DFT results

α-cristobalite SiO2(101) slab bearing 4.9 single silanols (≡Si-OH) per square nanometer of surface, loss peak (mostly the O-H stretch of weakly hydrogen-bonded OH bonded to Si) in the infrared difference spectrum (after less before, reacting groups only, field normal to the surface, 20 cm-1 line width) of the step O-HfCl3* + H2O2 → O-HfCl2(OOH)* + HCl (earlier: HfCl4 binds at O-H and loses Cl as HCl), 1.6 nm² cell by r²SCAN+rVV10 (remark: not checked against measurements; the product may have lower forms) => integrated IR intensity of a single line as high as the loss peak, per cell 79 km/mol
hydroxylated α-Al2O3(0001), with 15.3 bridging OH per nm², loss peak (mostly the O-H stretch of hydrogen-bonded OH bonded to two Al) in the infrared difference spectrum (after less before, reacting groups only, field normal to the surface, 20 cm-1 line width) of the step O-H* + (O)2HfCl2* → (O)3HfCl* + HCl (earlier: HfCl4 binds at O-H and loses Cl as HCl, then the grafted group loses Cl as HCl to another O-H), 1.4 nm² cell by r²SCAN+rVV10 (remark: not checked against measurements; the product may have lower forms) => integrated IR intensity of a single line as high as the loss peak, per cell 74 km/mol